Calculated properties

With SevenNet-0+D3(BJ) (machine-learned potential), we obtain for Sb incorporated on the Si sublattice (Sb_Si) (6-fold site) in benitoite-type BaSi4O9 (on 1 of 8 sublattice sites) an energy of substitution of 4.8 eV.